Relaxed structures from a DFT study of an O vacancy near the interface of amorphous HfO2 on monolayer WSe2

They can include metastable forms and reference structures, such as a clean host or a free molecule. Learned potentials proposed many of the starting structures, and made any amorphous part.

A periodic cell (H16Hf100O207Se64W32), relaxed in HSE06+D3(BJ):
419
Lattice="13.1978 11.4296 0 -13.1978 11.4296 0 0 0 20.1295" pbc="T T T"
Se -4.541 6.416 1.541
Se -6.203 14.959 1.546
Se 6.988 14.957 1.55
Se -4.532 17.844 1.547
Se -2.859 3.525 1.553
Se 0.406 3.528 1.583
Se 3.671 3.51 1.611
Se -1.229 6.396 1.566
Se 2.039 6.406 1.601
Se 5.307 6.396 1.57
Se -9.541 9.287 1.627
Se -6.188 9.278 1.576
Se -2.872 9.267 1.578
Se 0.406 9.26 1.6
Se 3.664 9.296 1.619
Se 7.024 9.279 1.574
Se 10.329 9.263 1.578
Se -11.162 12.096 1.627
Se -7.87 12.132 1.613
Se -4.521 12.11 1.558
Se -1.224 12.113 1.603
Se 2.035 12.099 1.633
Se 5.331 12.128 1.616
Se 8.675 12.106 1.555
Se 11.972 12.107 1.592
Se 3.667 14.935 1.623
Se -2.858 14.956 1.564
Se 0.404 14.96 1.6
Se -1.223 17.818 1.585
Se 2.034 17.83 1.615
Se 5.296 17.82 1.579
Se 0.407 20.68 1.606
W -1.245 2.583 3.239
W -6.195 5.446 3.18
W -2.889 5.44 3.193
W 0.387 5.438 3.234
W 3.675 5.43 3.232
W -7.86 8.323 3.208
W -4.537 8.314 3.206
W -1.245 8.291 3.235
W 5.344 8.327 3.202
W 8.666 8.314 3.211
W -6.177 11.181 3.221
W -2.888 11.165 3.236
W 7.024 11.178 3.224
W 10.311 11.164 3.234
W -7.845 14.041 3.242
W -4.531 14.02 3.197
W 5.353 14.037 3.248
W 8.668 14.02 3.191
W -6.193 16.876 3.178
W -2.887 16.868 3.206
W 3.671 16.856 3.245
W -1.245 19.72 3.243
W 2.033 2.573 3.266
W 2.047 8.307 3.261
W -12.803 11.148 3.275
W 0.396 11.149 3.281
W -9.506 11.167 3.284
W 3.693 11.167 3.286
W -1.247 14.013 3.254
W 2.03 14 3.279
W 0.387 16.865 3.255
W 2.044 19.733 3.273
Se -4.547 6.392 4.829
Se 5.355 6.406 4.814
Se -6.157 14.994 4.841
Se 7.046 14.992 4.839
Se -4.55 17.822 4.834
Se 5.356 17.832 4.821
Se 0.381 3.549 4.902
Se 3.683 3.539 4.896
Se -2.907 3.552 4.863
Se -1.267 6.384 4.883
Se 2.027 6.386 4.884
Se -9.482 9.246 4.916
Se 0.389 9.233 4.918
Se 3.718 9.242 4.91
Se -6.191 9.261 4.857
Se -2.899 9.251 4.883
Se 7.008 9.26 4.86
Se 10.3 9.255 4.888
Se -11.158 12.106 4.935
Se -7.809 12.143 4.903
Se -4.535 12.133 4.876
Se -1.261 12.112 4.916
Se 2.04 12.1 4.944
Se 5.391 12.139 4.908
Se 8.667 12.136 4.874
Se 11.939 12.118 4.908
Se -2.912 14.979 4.876
Se 0.38 14.973 4.919
Se 3.684 14.963 4.905
Se -1.269 17.817 4.9
Se 2.028 17.816 4.9
Se 0.387 20.669 4.922
H 5.853 6.595 7.033
H -7.38 6.679 7.05
H 2.834 5.701 7.166
H 2.822 17.149 7.173
H -4.704 7.038 7.329
O -7.745 14.858 7.273
O 5.453 14.874 7.255
H -4.736 18.446 7.321
H 0.382 0.358 7.524
H 0.352 11.781 7.56
O 3.542 6.078 7.695
O 0.127 10.855 7.731
O 3.534 17.535 7.692
O 0.141 22.295 7.69
O 0.97 2.108 7.755
O -2.206 2.478 7.824
O 0.947 13.527 7.765
O -7.069 6.326 7.892
O 6.163 6.265 7.885
O -2.182 13.885 7.856
O -4.791 7.719 8.004
O 8.376 7.709 7.984
Hf -7.226 13.146 8.085
Hf 5.96 13.169 8.091
O -10.363 9.379 8.182
O 2.793 9.417 8.204
O -9.168 12.39 8.266
O 4.016 12.411 8.285
O -5.223 12.766 8.445
O 7.968 12.784 8.446
O -0.103 16.521 8.422
O -0.096 5.035 8.482
O 1.041 19.122 8.543
Hf -0.502 3.165 8.607
O 1.055 7.654 8.565
Hf -0.487 14.651 8.59
Hf 5.005 4.695 8.746
Hf 4.989 16.145 8.714
O -1.257 8.607 8.912
O -7.166 11.128 8.925
O 6.026 11.176 8.928
O -1.272 20.063 8.899
O -2.52 6.378 9.034
O -2.527 17.818 9.011
Hf 3.028 7.546 9.087
Hf 0.657 9.632 9.115
Hf -10.786 13.329 9.069
Hf 2.382 13.331 9.094
O 3.165 15.234 9.115
Hf 2.987 18.953 9.116
Hf 0.645 21.089 9.1
O 3.175 3.826 9.194
O 5.038 8.605 9.242
Hf -3.186 8.241 9.329
Hf -9.121 10.476 9.272
Hf 4.077 10.508 9.282
Hf 9.913 13.436 9.34
Hf -3.21 19.675 9.292
O -8.196 8.515 9.352
Hf -3.26 13.44 9.379
Hf -0.465 6.682 9.55
Hf -6.366 7.479 9.489
Hf 6.788 7.475 9.464
Hf -0.469 18.138 9.543
O -4.413 15.15 9.609
O 8.768 15.162 9.611
O -3.329 11.201 9.727
O 9.852 11.199 9.715
O -7.392 14.293 9.704
O 5.817 14.352 9.691
O 8.089 9.182 9.826
O -11.094 11.408 9.784
O -5.076 9.185 9.868
Hf -5.39 11.22 9.871
Hf 7.8 11.215 9.867
O 2.094 11.415 9.856
O 4.288 6.248 10.128
O 0.813 2.868 10.227
O 0.832 14.378 10.207
O -6.658 16.817 10.205
O 6.473 16.929 10.181
O 4.056 17.45 10.22
O -1.5 1.316 10.308
O -1.898 3.628 10.306
O -1.874 15.085 10.289
O -1.496 12.756 10.413
Hf -3.275 5.168 10.597
O 1.769 6.196 10.612
O 2.26 9.028 10.631
Hf -3.281 16.612 10.575
O 1.633 17.685 10.591
O 2.249 20.482 10.61
O -4.4 7.019 10.733
O -4.401 18.454 10.704
O -0.189 10.53 10.933
O -0.154 22.013 10.905
Hf 7.296 14.741 11.025
Hf -5.914 14.772 11.021
Hf 2.377 15.795 10.997
Hf 2.305 4.275 11.054
O -4.847 12.864 11.073
O 8.363 12.868 11.084
O -10.035 13.535 11.119
O 3.184 13.61 11.12
O -0.042 7.959 11.186
O -2.699 8.939 11.245
O -0.083 19.455 11.186
O -2.721 20.403 11.199
O -8.897 10.766 11.334
O 4.34 10.768 11.334
O -1.628 6.048 11.394
Hf -2.073 11.097 11.37
Hf 11.138 11.077 11.356
O -1.638 17.505 11.373
O 6.399 7.846 11.549
O -6.807 7.84 11.594
O -6.118 10.485 11.695
O 7.083 10.487 11.684
Hf -0.612 2.593 11.806
Hf -11.517 11.004 11.813
Hf -0.575 14.108 11.818
Hf 5.264 6.072 11.894
Hf 1.614 10.944 11.856
Hf 5.218 17.494 11.898
O -4.362 4.344 12.112
Hf 1.765 7.69 12.127
Hf -4.746 8.744 12.085
Hf 8.457 8.733 12.052
O -4.359 15.777 12.102
Hf 1.711 19.173 12.112
O 3.771 4.716 12.325
O -6.908 13.341 12.318
O 6.266 13.323 12.282
O 0.823 4.166 12.392
Hf -8.81 12.702 12.41
Hf 4.359 12.704 12.399
O 0.893 15.68 12.385
O 3.758 16.12 12.402
O 3.853 7.807 12.476
O 6.331 15.871 12.516
O 3.812 19.237 12.455
O 0.743 1.225 12.648
Hf -7.921 9.37 12.597
Hf 5.3 9.368 12.599
O -6.882 15.853 12.566
Hf -1.475 7.625 12.659
O 0.679 12.65 12.671
Hf -1.497 19.069 12.652
O 11.253 12.625 12.781
O -3.802 10.654 12.876
O 9.371 10.656 12.877
Hf 7.621 11.946 13.114
Hf -5.556 11.953 13.12
O 1.383 9.422 13.181
O 1.356 20.935 13.151
O -1.496 3.683 13.303
O -10.259 11.603 13.331
O 2.903 11.601 13.306
O -1.391 15.135 13.367
O 0.455 6.961 13.532
O -3.444 19.468 13.492
O -3.453 8.082 13.562
O -7.61 11.287 13.604
O 5.588 11.29 13.616
O 0.451 18.514 13.583
O -6.052 8.948 13.715
O 7.173 8.92 13.679
O -1.205 9.424 13.748
O -1.288 20.945 13.652
O -4.58 13.657 13.776
O 8.543 13.68 13.781
O -9.516 13.916 13.95
Hf -5.31 15.641 13.936
Hf 7.84 15.656 13.927
O 3.676 13.885 13.983
Hf -0.059 4.996 14.1
O -5.231 6.224 14.128
O 5.291 6.32 14.053
Hf 0.06 16.471 14.144
O -5.186 17.641 14.099
O -1.734 17.621 14.147
O 5.217 17.729 14.071
O -1.8 6.188 14.15
Hf -2.62 13.77 14.192
Hf -2.695 2.378 14.275
Hf 4.354 4.348 14.387
Hf -11.331 12.974 14.443
Hf 4.264 15.767 14.43
Hf 1.852 12.95 14.459
O 2.795 5.581 14.597
O -8.402 9.002 14.622
O 4.865 8.989 14.627
O 2.677 17.013 14.61
O 0.614 3.075 14.818
Hf -2.889 9.926 14.784
Hf 10.245 10.025 14.769
O 0.711 14.563 14.852
O -2.547 11.953 15.001
Hf 0.343 20.856 15.032
Hf -6.595 7.548 15.078
Hf 6.683 7.537 15.084
Hf 0.409 9.323 15.141
O 7.682 11.354 15.101
O -5.543 11.467 15.119
O -6.909 15.296 15.098
O 6.227 15.28 15.062
O -3.589 15.69 15.143
O -3.606 4.255 15.154
Hf -3.474 6.477 15.199
Hf -3.421 17.914 15.155
Hf 3.577 7.282 15.255
O 10.174 12.069 15.326
Hf 3.478 18.716 15.253
O -11.968 11.247 15.428
O 1.215 11.235 15.447
Hf 5.641 10.728 15.56
Hf -7.594 10.768 15.559
O 2.236 8.664 15.777
O 2.024 20.004 15.77
O -3.027 19.784 15.929
O -2.962 8.273 16.022
O 11.935 10.335 15.995
O -1.734 2.579 16.123
O -0.088 5.133 16.104
O -1.682 14.021 16.081
O -1.22 10.126 16.194
O -0.042 16.61 16.172
O -8.034 7.126 16.413
O 5.258 7.095 16.418
O -5.21 18.271 16.443
O 2.263 2.086 16.453
O 4.245 3.952 16.497
O -5.277 6.943 16.451
O 2.291 13.489 16.477
O 4.223 15.401 16.535
O 0.007 7.823 16.64
O -6.584 9.406 16.63
O 6.705 9.359 16.598
O 6.083 12.564 16.647
O -7.156 12.563 16.7
O -9.207 11.098 16.808
O 4.039 11.072 16.816
Hf 0.208 3.207 16.887
O -3.624 10.65 16.878
Hf 8.311 12.194 16.931
O -5.092 14.282 16.922
O 8.128 14.271 16.871
Hf 0.236 14.639 16.908
O -0.345 19.449 16.862
Hf -1.762 11.99 16.996
Hf -4.975 12.202 17.009
O 3.024 6.575 17.08
Hf -7.011 14.839 17.095
Hf 6.19 14.789 17.051
O -2.967 17.247 17.079
O 2.926 18.02 17.076
O -3.125 5.821 17.158
O 9.626 10.593 17.193
Hf 11.377 11.99 17.157
Hf -3.11 15.125 17.218
Hf -3.115 3.719 17.31
Hf -11.279 11.591 17.396
Hf 1.951 11.558 17.402
O 0.067 1.183 17.597
O 0.079 12.593 17.576
Hf -0.747 6.192 17.819
Hf 1.769 7.993 17.821
Hf 1.642 19.428 17.832
Hf -2.374 20.316 17.793
Hf -2.616 9.005 17.877
O -3.238 13.049 17.869
Hf -0.845 17.523 17.92
O 9.957 13.107 18.02
O 6.445 16.567 17.991
Hf 3.195 3.14 18.051
O -1.3 4.153 18.136
Hf 3.208 14.517 18.084
O -6.725 16.567 18.065
Hf 4.781 6.478 18.241
O -1.31 15.498 18.16
Hf 4.691 17.882 18.215
O 1.408 3.79 18.329
Hf -5.081 6.398 18.303
O 1.403 9.924 18.276
Hf -4.994 17.863 18.324
O 1.383 21.383 18.294
Hf 5.095 11.917 18.424
Hf -8.171 11.953 18.442
O 1.416 15.16 18.386
O 7.32 11.479 18.54
O 8.888 8.368 18.607
Hf -6.268 9.398 18.602
Hf 7.111 9.429 18.551
O -5.901 11.437 18.602
O -4.421 8.413 18.663
O 11.77 10.519 18.696
O -1.707 10.674 18.749
O -8.002 14.017 18.67
O 5.227 13.996 18.651
O -1.821 7.534 18.803
O 3.124 12.537 18.788
O -10.118 12.586 18.772
O 0.828 6.621 18.867
O -6.799 7.454 18.932
O 6.503 7.491 18.92
O -4.164 15.999 18.916
O 0.784 18.035 18.887
O -1.947 18.811 18.943
H -0.48 21.824 18.874
O -4.254 4.551 18.967
O 3.67 8.073 18.962
O 3.559 19.475 18.951
O 3.639 4.968 19.133
H -0.811 10.551 19.083
O 3.608 16.376 19.145
H 2.728 5.3 19.225
H -9.171 8.88 19.192
H 4.176 8.904 19.169
O -8.034 10.11 19.2
O 5.29 10.083 19.174
H 2.687 16.677 19.246
H -4.696 15.426 19.476
H 8.418 15.402 19.527
